Si (Fd-3m) with Se on 0.781% of the Si sites (3.9×10²⁰ cm⁻³), periodic array of neutral dopants, at the undoped r2SCAN lattice, no spin-orbit coupling
functional: r2SCAN
remark: not checked against measurements; its carriers are neither clearly free nor bound
computed center of gravity of the in-gap impurity band relative to the valence-band maximum: 0.71 eV
computed lowest energy of the dopant-induced band in the gap, referenced to the top of the valence band: 0.39 eV
computed E_max(in-gap impurity band) − Ev: 0.82 eV
fractional occupancy f of the in-gap impurity band: 93 %
projection of the in-gap impurity band onto the Se atom: 12 %
combined contribution of the sites adjacent to the Se dopant to the in-gap defect band: 33 %

Al₃Ru₂ (space group I4/mmm), substitutional Co impurity at the Ru site
functional: r2SCAN
remark: not checked against measurements
heat of solution of cobalt (references: bulk Co and bulk Ru): 0.78 eV

a-InGaZnO₄ at a low density of 4.75 g/cm³, O atom (neighbours Zn at 2.03 Å (which has 4 O), In at 2.06 Å (3 O), In at 2.08 Å (5 O); 5.52 Å from the defect) at an O vacancy holding one H (charge 0; as H on metal; the missing O was bonded to 1 In, 1 Ga and 1 Zn; nearest metals In at 2.1 Å, Zn at 2.1 Å, Ga at 3.0 Å, Ga at 3.5 Å and Zn at 3.7 Å)
functional: LAK on r2SCAN geometries
remark: a learned potential made the glass; this form is never the stable one in HSE06
integrated s spin density within the atom's PAW sphere: 0.008 electrons
p-projected spin density integrated over the atomic PAW sphere: 0.113 electrons

(0001) LaF₃, reaction La(NH2)2* + F* → La vacancy + LaF(NH2)2(g) at a top La atom (originally bonded to 9 F), 1.33 nm² cell
functional: rev-vdW-DF2//r2SCAN+rVV10
remark: not checked against measurements; a state may be metastable
etch product desorption energy: 5.30 eV

a-InGaZnO (In:Ga:Zn = 5:1:6), In atom (bonded to 5 O; 2.64 Å from the defect) at interstitial H (charge +1; as a hydroxyl; nearest metals In at 2.6 Å, In at 2.6 Å, Zn at 2.7 Å, Zn at 2.7 Å and In at 3.0 Å)
functional: r2SCAN
remark: not checked against measurements; a learned potential made the glass; without the cell's charged background, about 0.2 eV higher per unit of positive charge; with the core hole its sign may differ
ΔEB(In 1s, initial state) with respect to the pristine-film In average: 0.05 eV
change in the atom's initial-state In 1s binding energy on introducing the defect: 0.18 eV

initially bare β-Si3N4(10-10), after adsorbing 13.6 H per nm², 1.32 nm² cell
functional: r2SCAN+rVV10
remark: a rebuilt layer, which a real surface needn't reach; from a provisional projection
ICOHP before modification, averaged over the intact back bonds between N and lifted surface Si bound to 2 added H: -8.43 eV
bond-averaged ICOHP after modification between a lifted surface Si bound to 2 added H and the N neighbours to which it is still back-bonded: -7.59 eV

otherwise H-covered InN(0001), reaction Ga(C2H5)3(g) + NH2* → NH(Ga(C2H5)2)* + C2H6(g) (exchange with a surface group; the two bonds swap partners) at a surface In atom, H on three top atoms in four, a neighbouring In bears H, 1.30 nm² cell
functional: RPBE//r2SCAN+rVV10
remark: not checked against measurements; a higher saddle may lie on the way; a lower path may exist; the saddle covers only a later part of the step; the saddle covers only part of the step; the surface rearranged as it relaxed
barrier for the back reaction of the adsorbed products: 0.89 eV

the aqueous cleavage of the Si-C bond of SiF3-CH2F (a cluster model of a low-k film, as made or after a plasma) by F⁻, 3 further explicit waters, etchant at 1 mol/L, an alternative to the lowest path found, associative path
functional: DLPNO-CCSD(T)/CBS//B3LYP-D4 plus ωB97M-V/SMD solvation
remark: this method missed its lab check; rough, as a constrained structure stands in for a saddle
effective activation Gibbs energy at 25 °C (maximum rise above the lowest preceding minimum, reactants included): 134.6 kJ/mol

HfZrO4 (space group Pc), N on O's site next to Sr on Hf's site, polar orthorhombic phase, Hf and Zr in alternate (001) planes, charge -1, on the O site with 2 Hf at 2.12 to 2.24 Å and 2 Zr at 2.15 to 2.26 Å
functional: r2SCAN
remark: such values missed their lab check
initial-state O 1s core-level shift (CLS, binding-energy scale) from pristine bulk for one atom in the shell 3.0 Å from the defect center, higher in value of the shell's 2 site classes: -0.21 eV
initial-state ΔEB(O 1s), defective minus perfect crystal, for a single atom 3.2 Å from the defect centre (lower signed value of 2 site types there): -0.66 eV
initial-state O 1s core-level shift (CLS, binding-energy scale) from pristine bulk for one atom in the shell 3.2 Å from the defect center, higher in value of the shell's 2 site classes: -0.29 eV
initial-state O 1s BE shift vs. pristine bulk (one atom, 3.3 Å from defect center): -0.13 eV
initial-state O 1s BE shift vs. pristine bulk (one atom, 3.7 Å from defect center): -0.49 eV

α-cristobalite SiO₂(101) with single silanols (one OH per surface Si) at 4.9 per nm², reaction O-Mn(C5H5)* + H2O → O-Mn(OH)* + CpH (co-reactant's ligand exchange; following O-H* + MnCp2 → O-Mn(C5H5)* + CpH; the grafted Mn is bonded to one O and one OH of the surface), 1.63 nm² cell
functional: transition-state theory on RPBE//r2SCAN+rVV10
remark: r2SCAN+rVV10 missed its lab check on barriers; a lower path may exist; the reference surface isn't in its lowest form; the reference surface relaxed to a lower form
log₁₀ of the rate of crossing the barrier from the gas, per free site, in s⁻¹, at p = 1 Torr and T = 100 °C: -0.7
log₁₀ of the rate of crossing the barrier from the gas, per free site, in s⁻¹, at p = 1 Torr and T = 200 °C: -0.2
log₁₀ of the rate of crossing the barrier from the gas, per free site, in s⁻¹, at p = 1 Torr and T = 300 °C: 0.1
log₁₀ of the rate of crossing the barrier from the gas, per free site, in s⁻¹, at p = 1 Torr and T = 400 °C: 0.4
log10 of the rate coefficient in s⁻¹ for crossing the barrier out of the adsorbed state at 100 °C: 7.7
log10 of the rate coefficient in s⁻¹ for crossing the barrier out of the adsorbed state at 200 °C: 8.8

non-crystalline SiCN hydrogenated to 21 at.% H (cell formula Si₄₆N₃₂C₂₆H₂₈), reaction Si-H + HBr → Si-Br + H2 of one molecule with one Si-H bond, at one 1.49 Å bond picked as typical, with the attacked Si bonded to 1 H, 1 N and 2 C, and the leaving H to 1 Si, at the transition state
functional: r2SCAN+rVV10
remark: the glass is a bond-switching model
imaginary frequency (rest of the glass fixed): 392 cm-1
distance between the attacked Si and the leaving H: 1.63 Å
separation between the Si under attack and the incoming molecule's Br: 2.87 Å
internuclear distance r from the transferred H to the Br of the attacking molecule: 1.72 Å
H···H separation (leaving atom to transferred atom): 0.94 Å

S on Si's site with added H near the interface of SiO2 on Si0.75Ge0.25(001) strained to Si, 3.9 Å into the Si0.75Ge0.25 from interface 1
functional: HISS
remark: one site in one model; the same calculation in HSE06 missed its lab check
thermodynamic charge transition level ε(+1/0) referenced to the Si₀.₇₅Ge₀.₂₅ valence band maximum: 1.00 eV

tetragonal O₃SrTi (space group I4/mcm), substitutional Rh impurity at the Ti site, net spin 3 μB at charge +2 and 2 μB at charge +1
functional: r2SCAN + one-dimensional multiphonon theory with HSE06 coupling
remark: the carrier changes its orbital on the way; depends on the cell's size; may include a distortion of the host itself; such values missed their lab check badly, and real capture can be far faster
hole capture cross section by direct multiphonon emission at 300 K for the defect in charge state +1: 3.5e-16 cm²

hydroxylated monoclinic HfO₂(-111) slab carrying 2.3 terminal OH groups, 2.3 bridging OH groups and 2.3 H₂O molecules per square nanometer of surface, O atom (bonded to H and C, and to Hf of the surface; donating an H bond to O) of intact adsorbed iPrOH, coverage 0.76 per nm²
functional: r2SCAN ΔSCF on r2SCAN+rVV10 geometries
remark: its lab check passed, but had no case like this
binding energy Eb of the oxygen 1s level with respect to the vacuum level of the surface without adsorbates (calibrated to one measured line): 538.02 eV
O 1s binding energy shift relative to the substrate peak: 3.28 eV
initial-state term of ΔEB(O 1s) relative to the substrate line: 2.04 eV
final-state contribution to the O 1s core-level shift relative to the substrate peak: 1.24 eV

β-Ga2O3 (space group C2/m), F on O's site next to Ti on Ga's site, charge +1, spin 1/2, on the O site with 3 Ga at a mean 1.91 Å and the Ga site with 6 O at a mean 2.00 Å, about C1 symmetry, nucleus: Ga with 4 O at 1.83 to 1.86 Å, 3.34 Å from the atom with the most spin
functional: HSE06
remark: rough, as it's sensitive to the k-mesh; the isotropic part lacks core polarization
gallium-69 hyperfine parameter along the principal axis of weakest coupling: 35.8 MHz
intermediate-magnitude principal value of the ⁶⁹Ga hyperfine tensor: 36.1 MHz
principal value of A(⁶⁹Ga) with the greatest magnitude: 40.1 MHz

surface step Al(C₂H₅)₃(ads) → Al(C₂H₅)₂(ads) + C₂H₅(ads) on Al/Co-terminated CoAl(110) with a preadsorbed C₂H₅ coverage of 4.4 nm⁻², 0.91 nm² cell
functional: RPBE//rev-vdW-DF2
remark: the layer rearranges into a higher form than its reference, and a lower one may exist; getting through the layer probably has a higher barrier
saddle-point energy with respect to the gaseous reactant: 2.38 eV

first transition state in the aqueous cleavage of the In-O bond of In(OH)2(H2O)-OSi(OH)3 (a cluster model of a silicate of In) by F⁻, 3 further explicit waters, etchant at 1 mol/L, a path on which the metal first binds the new group; at this point: In-F forms
functional: ωB97M-V/SMD//B3LYP-D4
WBI(In–O_leaving): 0.41

transition state of the gas-phase protolysis Nb((CH3)3CN)(N(CH3)2)3 + N2H4 → Nb((CH3)3CN)(N(CH3)2)2(NH2NH) + HN(CH3)2, singlet path
functional: ωB97X-D3(BJ)
distance between the Nb and N atoms of the bond being broken: 2.27 Å
Mayer bond order of the breaking Nb–N bond: 0.48
distance between the H and N atoms of the bond being broken: 1.19 Å
Mayer bond order of the breaking H–N bond: 0.58
incipient Nb–N bond distance: 2.28 Å
Nb–N Mayer bond order (forming bond): 0.64

cluster of 4 Fe atoms on Cu(100), unreacted with the surface
functional: RPBE
remark: the same calculation in r2SCAN+rVV10 missed its lab check
E(heaped or upright) − E(flat-lying): 0.71 eV

diamond(100)-(2×1), with one H on each dimer atom, after replacing 1.0 H per nm² by Br, 1.01 nm² cell
functional: r2SCAN+rVV10
Q_Bader (mean, before modification) of surface C that ends up bonded to 1 added Br: 0.01 e
mean QTAIM (Bader) atomic charge of surface C in the modified surface, 1 added Br attached: -0.02 e
⟨d(C–C)⟩ of the intact back bonds before modification for surface C bonded to 1 of the added Br atoms: 1.566 Å
mean bond distance from surface C carrying 1 added Br to its back-bonded C neighbors, intact bonds, after modification: 1.564 Å

clean Ru(10-10) surface after uptake of 1.1 Br atoms/nm², 0.92 nm² cell
functional: r2SCAN+rVV10
remark: r2SCAN+rVV10's magnetism here may be an artefact
N_broken (back bonds, per cell): 0

adsorbate-free In₂O₃(111) in the bixbyite structure, surface In atom (bonded to 5 O; 0.9 Å below the adsorbate-free surface's top heavy atom) beside intact adsorbed MoF6, coverage 0.56 per nm²
functional: r2SCAN ΔSCF on r2SCAN+rVV10 geometries
remark: its lab check passed, but had no case like this; partly dissociated, with a bond stretched by over 18%; at best metastable, as a reacted form is lower; a bond of the surface opens
In 3d5/2 binding energy shift relative to the substrate peak: 0.06 eV
initial-state term of ΔEB(In 3d5/2) relative to the substrate line: -0.04 eV
final-state contribution to the In 3d5/2 core-level shift relative to the substrate peak: 0.10 eV

Si–C bond cleavage by aqueous HF₂⁻ in the low-k organosilicate cluster model Si(OH)₃-CH₃, 4 further explicit waters, etchant at 1 mol/L, an alternative to the lowest path found, direct path with no adduct
functional: PBE0-D3(BJ)/SMD//B3LYP-D4
remark: this method missed its lab check
effective activation Gibbs energy at 25 °C (maximum rise above the lowest preceding minimum, reactants included): 160.5 kJ/mol

a-InGaZnO (In:Ga:Zn = 1:1:2), In atom (neighbours O at 2.14, 2.16, 2.19, 2.24 and 2.46 Å; H at 1.87 Å; nearest metal Zn at 2.97 Å; 1.87 Å from the defect) at an O vacancy holding one H (charge 0; as H on metal; the missing O was bonded to 3 In and 1 Zn; nearest metals Zn at 1.9 Å, In at 2.0 Å, In at 2.3 Å, In at 2.6 Å and Zn at 3.7 Å)
functional: LAK on r2SCAN geometries
remark: a learned potential made the glass; it may ionize in a larger cell; this form is never the stable one in HSE06
integrated s spin density within the atom's PAW sphere: 0.038 electrons
p-projected spin density integrated over the atomic PAW sphere: 0.031 electrons
l = 2 spin population in the atom's PAW augmentation sphere: 0.004 electrons

alpha-GaN, substitutional Hg impurity at the Ga site, charge 0, spin 1/2, about Cs symmetry, nucleus: Ga with 4 N at 1.94 to 1.95 Å, 3.51 Å from the atom with the most spin
functional: HSE06
remark: the isotropic part lacks core polarization
⁶⁹Ga isotropic hyperfine coupling: -11.4 MHz
b(⁶⁹Ga) (axial hf term, A∥ = a + 2b): 0.37 MHz

a-InGaZnO (In:Ga:Zn = 2:1:3), O atom (neighbours Ga at 1.90 Å (which has 5 O), Zn at 1.99 Å (4 O), Zn at 2.03 Å (4 O), In at 2.61 Å (6 O)), defect-free, quenched sample 1, 1 eV broadening, energy scale calibrated to ZnO's measured peak
functional: r2SCAN with a full core hole
remark: not checked against measurements; a learned potential made the glass
O K-edge absorption intensity at the top of peak 1 of 3 (as a cross section): 1.10 Mb
O K-edge XANES peak height (absolute cross section, 2nd of 3 peaks): 0.85 Mb
O K-edge NEXAFS cross section at the 3rd of 3 maxima: 0.39 Mb

Pt (space group Fm-3m), isolated 0.68 nm thick (111) slab, 3 atomic layers, with 7.5 F atoms/nm² adsorbed in an ordered layer on the top face, 300 K, current along [10-1], by projection on atomic spheres
functional: PBEsol
proportion of the total ballistic conductance G_bal in the fluorine adlayer: 1.4 %
layer-resolved ballistic conductance fraction (layer 1 from the top): 31.1 %
layer-resolved ballistic conductance fraction (layer 2 from the top): 36.5 %
layer-resolved ballistic conductance fraction (layer 3 from the top): 30.9 %

NZr (space group Fm-3m), randomly distributed Ru_Zr substitutional defects, 2.9 per 100 lattice sites, or 6% of the Zr sites
functional: PBEsol
root mean square deviation (RMSD) of atomic positions from the lattice sites: 0.07 Å
ε_max, largest principal strain against the volume-matched perfect crystal, in any cell, ±2 pp: 0.3 %

clean Si(111) 2×2 surface with Si adatoms, reaction PH2C(CH3)3(g) → PH2* + C(CH3)3* (dissociative adsorption; PH2 goes to the Si rest atom and C(CH3)3 to the Si adatom) at an adatom and the nearest rest atom (bare Si and bare Si), 1.54 nm² cell
functional: rev-vdW-DF2//r2SCAN+rVV10
remark: not checked against measurements
reaction energy ΔE, separated reactants → product: -2.25 eV

vtms adsorbed on Al/Cu-terminated θ-CuAl2(101), vtms: vinyltrimethylsilane, SiC5H12
functional: detailed balance with unit sticking on rev-vdW-DF2
remark: this method missed its lab check on binding energies
log10 k_des (s⁻¹) at 200 °C: 8.9
log10 k_des (s⁻¹) at 300 °C: 10.5
log10 k_des (s⁻¹) at 400 °C: 11.5

bulk LiF (space group Fm-3m), etch reaction LiF(s) + N2H4(g) → LiF(N2H4)(g)
functional: rev-vdW-DF2//r2SCAN+rVV10
remark: only r2SCAN+rVV10 has a lab check's verdict
ΔE_overall per atom removed: 1.74 eV

amorphous indium-gallium oxide (3:1 In:Ga), In atom (with a share of the trapped electrons; neighbours O at 2.08, 2.12, 2.17, 2.26 and 2.28 Å; nearest metal In at 2.71 Å; 2.68 Å from the defect) at interstitial H (charge -1; as a hydroxyl; nearest metals In at 2.4 Å, Ga at 2.6 Å, In at 2.6 Å, In at 2.7 Å and In at 2.8 Å)
functional: HSE06 on r2SCAN geometries
remark: such values missed their lab check, which had only other elements; a learned potential made the glass; it may ionize in a larger cell; metals trap two of the electrons, and in HSE06 such forms are almost never as stable as charge +1
¹¹⁵In nuclear quadrupole coupling constant (C_Q): -212 MHz
asymmetry parameter of the nuclear quadrupole interaction: 0.28